r2SCAN predicts that ScZr4C4O (space group No. 87) has a magnetization M of 0.00 μ_B/atom.